Simulation summary

Q: What does harmonic transition-state theory on RPBE//rev-vdW-DF2 give for RhH(CO)4* → Rh(CO)4* + H* on Rh(111) already carrying 7.9 × 10¹⁴ O adatoms/cm² (1.01 nm² cell) (remark: the layer rearranges into a higher form than its reference, and a lower one may exist; the search may have missed a lower arrangement of the layer; the saddle is mainly another motion than the bond's breaking; may be too fast, as any rise to the separated fragments isn't counted)?
A: The log10 of the probability of reaction per impinging gas molecule at 300 °C, provided the layer does not block it is -11.0.

Q: What does harmonic transition-state theory on RPBE//rev-vdW-DF2 give for MoOCl4* → MoCl4* + O* on Mo(321) already carrying 7.2 × 10¹⁴ Cl adatoms/cm² (1.11 nm² cell) (remark: the layer rearranges into a higher form than its reference, and a lower one may exist; any barrier to entering the layer is left out; further bonds break past the saddle)?
A: The log10 of the probability of reaction per impinging gas molecule at 300 °C, provided the layer does not block it is -15.0.

Q: What does harmonic transition-state theory on RPBE//rev-vdW-DF2 give for RuOF4* → RuOF3* + F* on Ru(0001) already carrying 13.8 × 10¹⁴ Al adatoms/cm² (1.02 nm² cell) (remark: may be too fast, as any rise to the separated fragments isn't counted; further bonds break past the saddle)?
A: The base-10 logarithm of the reactive sticking coefficient at 300 °C is 0.0.